| compound | method | shortest distance across [Å] | interface dipole [eV] |
|---|---|---|---|
| P21/c La2SiO5(100) on Pnma Sr3GeO(010), fit 2 | r2SCAN+rVV10 | 2.35 | -0.422 |